Simulation summary

Task: estimate the r2SCAN shifted to the HSE06 gap result for KNa2POS3 (space group Cm).
Answer: direct optical absorption onset E_onset at 1 μm⁻¹ 4.80 eV, calculated absorption threshold measured from the band-gap energy 0.53 eV, direct optical absorption onset E_onset at 10 μm⁻¹ 5.53 eV, optical absorption coefficient for vertical transitions at a wavelength of 589 nm 0.00 per μm and theoretical maximum power conversion efficiency of a 0.5 μm thick solar cell from direct absorption 0.0 %

Task: estimate the r²SCAN result for Mg6GaGe2 (space group Immm).
Answer: heat of formation -0.26 eV per atom